Simulation summary

Ru in P63/mmc, randomly distributed substitutional Mg on Ru sites, 6.2 per 100 lattice sites
functional: GGA-PBEsol
closest Mg···Mg contact: 2.69 Å
shortest Mg–Ru distance: 2.64 Å
closest Ru···Ru contact: 2.53 Å

TiSi2 in Fddd, randomly distributed substitutional Mg on Ti sites, 2.9 per 100 lattice sites, or 9% of the Ti sites
functional: GGA-PBEsol
closest Mg···Mg contact: 3.18 Å
shortest Mg–Ti distance: 3.13 Å
shortest Mg–Si distance: 2.59 Å
closest Ti···Ti contact: 3.13 Å
shortest Ti–Si distance: 2.47 Å
closest Si···Si contact: 2.44 Å